When HfTe$_{5}$ (hafnium pentatelluride) (Cmcm, no. 63) is calculated with r2SCAN, from the Fermi surface, the mean plasma frequency is 0.99 eV.

When AuGeTe (Pmn2$_{1}$, no. 31) is calculated with r2SCAN+rVV10, from the Fermi surface, the mean plasma frequency is 3.71 eV.

We ran r2SCAN, from the Fermi surface on SnHf$_{3}$C (Cmcm, no. 63) and found that its mean plasma frequency is 3.89 eV.

When 1T-SiTe2 (P-3m1) is calculated with r2SCAN, from the Fermi surface, the mean plasma frequency is 3.60 eV.